According to rev-vdW-DF2, a sheet of Hf3S2SeTe3 [R3] (2 layers) has a near-Fermi-level density of states (DOS, window half-width ≈ 0.2 eV) of 0.207 states/eV per atom.

At the r²SCAN+SOC level, Rh2Pd [P-3m1] shows a near-Fermi-level density of states (DOS, window half-width ≈ 0.2 eV) of 1.575 states/eV per atom and a mean carrier speed at the Fermi energy of 3.585 10⁵ m/s.